First-principles data

Compound	Space group	Case	Functional	Seebeck coefficient at 900 K (doping 1e+18 per cm³) [μV/K]	Seebeck coefficient at 900 K (doping 1e+19 per cm³) [μV/K]	Seebeck coefficient at 900 K (doping 1e+20 per cm³) [μV/K]	Seebeck coefficient at 900 K (doping 1e+21 per cm³) [μV/K]
ZnIn3AsSe4	P1, No. 1	valence-band holes	r2SCAN + SOC	676	480	288	127